Computed values

## clean amorphous InGaZnO4, C atom (in C4H10Al; bonded to 2 H, C and Al; C-C 1.54 Å, C-Al 1.99 Å) of reacted AlEt3 (split into C4H10Al (on O) and C2H5 (on Ga)), adsorbed at an areal density of 0.86/nm²
HSE06 ΔSCF on r²SCAN+rVV10 geometries results
remark: not checked against measurements; one small patch, and a learned potential made the glass; other products may be lower
C 1s core-level shift vs. C bonded to 2 H, C and Al in gas-phase Al(C2H5)3: -0.39 eV

## acidic hydrolysis of [B(OH)3-F]⁻ at the B-F bond by H3O⁺(aq), dissociative reaction path, 1 M etchant, 3 added explicit waters
ωB97M-V/C-PCM//B3LYP-D4 results
remark: this method missed its lab check; the change with temperature is unreliable
decadic logarithm of the Eyring–Polanyi rate per bond in s⁻¹ at 80 °C with etchant at 1 mol dm⁻³: 6.1
decadic logarithm of the Eyring–Polanyi rate per bond in s⁻¹ at 160 °C with etchant at 1 mol dm⁻³: 7.3

## the gas-phase dissociative electron attachment e⁻ + LuCl3 → LuCl2 + Cl⁻
ωB97M-V//ωB97X-D3(BJ) results
remark: not checked against measurements
E_th (thermochemical, 0 K): 1.64 eV

## missing O atom at the (110) 180° domain wall of ferroelectric orthorhombic Hf0.5Zr0.5O2 (space group Pca2₁), with the tetragonal pattern reversed and the polar layers in register, cations ordered in planes that alternate along c, charge 0, defect at (0.25, 0.25, 0.25) of the non-polar parent's cell, 4-fold O site, one defect per 74 Å² of wall
LDA on r²SCAN+rVV10 geometries results
remark: not checked against measurements
trapping energy of the defect at the domain wall, positive if attractive: 0.053 eV
magnitude of ΔE between the domains on either side of the wall: 0.037 eV

## CrB4 (Pnnm), r2SCAN structure, axes c < a < b
LAK results
Sharvin conductance per unit area through the (001) plane: 0.0935 ×10¹⁵ S/m²
Sharvin conductance per unit area through the (100) plane: 0.214 ×10¹⁵ S/m²
Sharvin conductance per unit area through the (010) plane: 0.181 ×10¹⁵ S/m²
Sharvin conductance per unit area through the (110) plane: 0.199 ×10¹⁵ S/m²
Sharvin conductance per unit area through the (101) plane: 0.137 ×10¹⁵ S/m²
Sharvin conductance per unit area through the (011) plane: 0.123 ×10¹⁵ S/m²

## c-elemental silicon, Co interstitial (Co_{i}), in the energetically most favorable arrangement on its migration route
HSE06 hybrid DFT results
remark: a rival form or path lies close; the same calculation in r2SCAN missed its lab check
isotropic elastic dipole in charge state 0 (positive for lattice expansion): 0.2 eV

## Janus 2H MoSSe monolayer (no substrate) with substitutional Nb_Mo
rev-vdW-DF2 results
most stable charge state for E_F at midgap: -1 e

## single Nb atom on freestanding 1H-MoSe2 monolayer with two adjacent Se column vacancies (four Se atoms missing)
r²SCAN+rVV10 results
remark: not checked against measurements; leaving the opening costs more
cross-layer diffusion barrier from the global-minimum site: 0.86 eV

## TiO2 in the amorphous state, one H2O molecule, at the migration bottleneck of one glass model, centred 1.88 Å from the nearest atom before gas insertion, tightest contact 1.32 Å from guest H to host O
PBE0-D3(BJ) on r²SCAN+rVV10 geometries results
remark: not checked against measurements; a learned potential made the glass; for the intact gas, which may also react with the glass; the gas reacts beyond the saddle; a lower path may be missing
activation energy of permeability (peak of the lowest-barrier path across the glass, gas-phase reference): 1.33 eV
migration energy E_m (deepest site to the peak of the lowest-barrier path across the glass): 2.07 eV

## the Σ9 (111)/(-1-15)[1-10] asymmetric tilt grain boundary in rock-salt TiC
r2SCAN meta-GGA results
shortest C-C contact: 1.39 Å
shortest carbon-titanium distance: 1.98 Å
shortest Ti-Ti contact: 2.82 Å

## gaseous GaMe2(OMe), name: methoxodimethylgallium
ωB97M-V without VV10//ωB97X-D3(BJ) results
remark: not checked against measurements
mean static electronic polarisability: 10.7 Å3

## amorphous Ga-Zn-O with Ga:Zn = 1:2, O atom (bonded to 4 Zn; 3.44 Å from the defect) at interstitial H (charge +1; as a hydroxyl; nearest metals Ga at 2.4 Å, Zn at 2.5 Å, Zn at 2.6 Å, Ga at 2.8 Å and Zn at 3.1 Å)
r2SCAN meta-GGA results
remark: not checked against measurements; a learned potential made the glass; without the cell's charged background, about 0.2 eV higher per unit of positive charge; with the core hole its sign may differ
initial-state oxygen 1s core-electron binding energy minus its mean value in the film without defects: 0.11 eV
O 1s binding energy shift in the initial-state approximation, relative to the same atom without the defect: 0.02 eV

## hydroxylated (101) surface of α-cristobalite SiO2 with 4.9 single silanol groups nm⁻², etch step (*O)3Si(OH) + HF(g) + H2O(g) → (*O)2SiF(OH) + *OH + H2O(g) (HF breaking the Si-O back bond, with H2O as the proton's relay), cell area 1.63 nm²
ωB97M-V//r²SCAN+rVV10 with a CCSD(T) cluster correction results
remark: not checked against measurements; a better way to the gas may need less
ΔE_des of the gaseous product: 0.45 eV

## O(2×2)/Ru(0001) surface with hcp-site O at 1/4 ML coverage, Se atom (bonded to 2 H, and to Ru of the surface) of intact adsorbed H2Se, adsorbed at an areal density of 0.99/nm²
PBEsol ΔSCF on r²SCAN+rVV10 geometries results
remark: its lab check passed, but had no case like this; its calibration, in a metal, may not carry over; at best metastable, as a reacted form is lower
Se 3d5/2 core-level binding energy (CLBE, Fermi-level reference, aligned to one measured peak): 55.70 eV

## Al (Fm-3m), (111) surface, unreconstructed
GGA-PBEsol results
remark: not checked against measurements
surface formation energy: 0.97 J m⁻²
observed: Al (Fm-3m): mean surface energy 1.1 J/m² (300 K, approximate)

## Zr(NMe2)4 adsorbed on hydroxylated monoclinic ZrO2(-111), with 4.5 bridging OH per nm², not dissociated, surface concentration 0.75E14 cm-2
rev-vdW-DF2//r²SCAN+rVV10 results
remark: not checked against measurements; a bond of the surface opens
energy of adsorption, negative when adsorption is favorable: -2.44 eV

## amorphous oxide with a metal composition of In:Ga:Zn = 4:2:3, In atom (with a share of the trapped electrons; neighbours O at 2.15, 2.19 and 2.35 Å; H at 2.09 Å; nearest metal In at 2.75 Å; 1.44 Å from the defect) at an O vacancy holding one H (charge -1; as H on metal; the missing O was bonded to 3 In; nearest metals In at 1.4 Å, In at 2.1 Å, In at 2.3 Å, Zn at 2.9 Å and Zn at 3.3 Å)
r²SCAN ΔSCF results
remark: not checked against measurements; a learned potential made the glass; it may ionize in a larger cell; metals trap two of the electrons, and in HSE06 such forms are almost never as stable as charge +1; without the cell's charged background, about 0.2 eV higher per unit of positive charge
ΔE_B(In 3d) with respect to the pristine-film In average: -0.20 eV

## interstitial oxygen in amorphous indium gallium zinc oxide (In:Ga:Zn = 5:1:6), at a site where it rests at charge 0 as a peroxide ion, with O bonded to In at 2.24 Å, In at 2.31 Å, Zn at 2.42 Å, and O bonded to In at 2.20 Å, In at 2.31 Å, In at 2.35 Å, Fermi level at the conduction band minimum, against ½O2
HSE06 hybrid DFT results
remark: a learned potential made the glass; not checked against measurements, and a related check on crystals missed; a single hole may be bound too weakly; one site in one model
E_form, charge state -1: 0.24 eV

## adsorbed tin cluster of 4 atoms on the clean Ta-terminated θ-TaN(0001) surface, unreacted with the surface
r²SCAN+rVV10 results
remark: this method missed its lab check; a larger cell may hold a lower, longer shape; the slab's magnetism may be an artefact
energy of the heaped or upright form less the flat-lying form: 1.63 eV

## w-AlN:Sc with Sc at 29.2% of cation sites, zero stress, one Al34Sc14N48 special quasirandom structure (SQS), single-domain
r²SCAN+rVV10 results
clamped-ion term e33^(0): -0.51 C m⁻²
ionic contribution to the piezoelectric coefficient e33: 2.83 C m⁻²
clamped-ion elastic constant C33: 377 GPa

## diamond (carbon), As interstitial (As_{i}), q = +2, 1 unpaired spin, without phonon-carrier scattering
r²SCAN + T-matrix and Boltzmann transport results
remark: this method missed its lab check on dopants that give free carriers; leaves out scattering by the defect's spin or reorientation
300 K lattice thermal conductivity at a defect density of 1E17 cm-3: 2300 W m-1 K-1
phonon thermal conductivity at room temperature and a defect density of 1 × 10¹⁸ cm⁻³: 2050 W m-1 K-1
lattice thermal conductivity κ_l (300 K, 1e19 defects/cm³): 1200 W m-1 K-1
κ_latt(300 K) at a defect concentration of 1×10²⁰ cm⁻³: 382 W m-1 K-1

## O vacancy near the interface of monoclinic ZrO2(001) on amorphous SiO2, 4.9 Å into the amorphous SiO2 from interface 1, at a site bonded to 2 Si, Fermi level at the VBM of monoclinic ZrO2, against O2 molecules
HSE06 hybrid DFT results
remark: one site in one model; not checked against measurements
E_form(q = +2): 2.40 eV
E_form(q = +1): 4.40 eV
E_form(q = 0): 5.65 eV

## bare amorphous Al2O3, reaction MoCl5 → MoCl4* + Cl*, 1.11 nm² cell, gas at 10 Pa
transition-state theory on rev-vdW-DF2//r²SCAN+rVV10 results
remark: this method missed its lab check on sticking probabilities; an upper limit; no saddle was found; one patch of a glass that a learned potential made
log10 of the reactive sticking probability at 250 °C: 0.0

## amorphous HfO2 surface with an OH density of 6.7 nm⁻², reaction Ru(tmm)(CO)3 → Ru(tmm)(CO)2* + CO (Ru(tmm)(CO)3 = tricarbonyl(trimethylenemethane)ruthenium) at a full inhibitor layer of (dimethylamino)trimethylsilane (bound by SiMe3(NMe2) + H* → SiC3H9* + C2H7N; 2.5 per nm²), less one molecule per cell,, supercell area of 1.19 nm²
r²SCAN+rVV10 results
remark: an unconfirmed saddle; one patch of a glass that a learned potential made
q_Bader of the reacting O atom at the transition state: -1.34 e
q_Bader of the reacting Ru atom at the transition state: 0.89 e
q_Bader of the reacting C atom at the transition state: 1.08 e

## B2 ruthenium monoaluminide (Pm-3m, cubic), Ru-site Nb (NbRu)
GGA-PBEsol results
remark: not checked against measurements
hydrostatic strain-induced shift in formation energy at ΔV/V = -1.5%: 142 meV
hydrostatic strain-induced shift in formation energy at ΔV/V = +1.5%: -139 meV
ΔE_f at -2% biaxial strain in the (001) plane: 185 meV
ΔE_f at +2% biaxial strain in the (001) plane: -205 meV
formation energy relative to the unstrained crystal at -1% strain under [100] uniaxial stress: 32 meV
formation energy relative to the unstrained crystal at +1% strain under [100] uniaxial stress: -35 meV

## polar orthorhombic (Pca21) Hf0.75Zr0.25O2 with uncompensated vacancies on 6.25% of the O sites, stress-free, one quasi-random Hf24Zr8O60 cell
GGA-PBEsol results
remark: not checked against measurements
lattice constant a: 5.227 Å
b-axis length: 5.024 Å
unit-cell parameter c: 5.017 Å

## the reaction Pt(CO)2* → Pt(CO)* + CO* on Si-terminated PtSi(011) (axes b < a < c)
harmonic transition-state theory on rev-vdW-DF2 results
remark: this method missed its lab check on barriers
log10 of the rate constant of the forward reaction in s⁻¹ at 200 °C: 5.7
log10 of the rate constant of the forward reaction in s⁻¹ at 300 °C: 6.9
log10 of the rate constant of the forward reaction in s⁻¹ at 400 °C: 7.7
log10(k_rev/s⁻¹) at 300 °C, per site at unit coverages: 9.5

## P42/nmc tetragonal ZrO2 containing 9.38% scandium and 9.38% vanadium on the metal sites, no applied stress, one SQS realization with cell contents Zr26Sc3V3O64
HSE06 hybrid DFT results
remark: not checked against measurements; the tetragonal cell is distorted, and is tetragonal only on average
computed energy gap (counting any defect levels): 3.95 eV

## substitutional Ni on the Pd site in a freestanding pentagonal PdSe2 monolayer
dielectric-dependent range-separated hybrid r²SCAN results
most stable charge state for E_F at midgap: 0.00 e
most positive thermodynamically stable charge: 0.00 e
lower limit of the stable charge-state range: -1 e

## gas-phase reaction NbF3 → NbF2 + F
a collision-limit estimate on ωB97M(2)//PBE0-D3(BJ) results
remark: not checked against measurements; a ground state's spin is unsure
upper bound on log10(k∞/s⁻¹) at 200 °C: -44.2
upper bound on log10(k∞/s⁻¹) at 300 °C: -33.7
upper bound on log10(k∞/s⁻¹) at 400 °C: -26.3

## aqueous-phase [Sn(H2PO4)(OH)3(H2O)2], octahedral, singlet, ligand bound by 1 phosphoryl O, protonated at phosphoryl O ×2; ligand, in any protonation state: phosphate
B3LYP-D4/C-PCM with no outer waters results
maximum harmonic frequency ω_max: 3794 cm^-1

## SiHN(C(CH3)(NCH3))(CH3) adsorbed on Si-terminated MnP-type RhSi(011) (axes b < a < c)
r²SCAN+rVV10//rev-vdW-DF2 results
remark: the same calculation in rev-vdW-DF2 missed its lab check
formation energy relative to CH4(g), NH3(g), SiH4(g) and H2(g): 1.99 eV